Calculated properties

O_i near the a-SiO₂/a-InGaZnO₄ interface (3.2 Å into the amorphous InGaZnO4 from interface 2, bonded to 2 In + 1 O at charge +1, bonded to 3 In + 1 Zn at charge -2) was studied in TASK (remark: one site in one model; shallow levels aren't counted; includes a wider rearrangement of the stack), where its stable defect charge at EF − EV = 0, with EV that of a-InGaZnO₄ equals 1 e and its thermodynamically stable charge state for EF at the a-InGaZnO₄ CBM equals -2 e.
Within TASK, oxygen vacancy with 2 incorporated hydrogen atoms near the interface of amorphous Al₂O₃ on amorphous InGaZnO₄ (0.4 angstroms inside the Al₂O₃ (amorphous) from interface 2) (remark: one site in one model; shallow levels aren't counted; the passivant doesn't stay bonded at the defect; includes a wider rearrangement of the stack) is found to have a stable defect charge at EF − EV = 0, with EV that of a-InGaZnO₄ of 4 e and a thermodynamically stable charge state for EF at the a-InGaZnO₄ CBM of 2 e.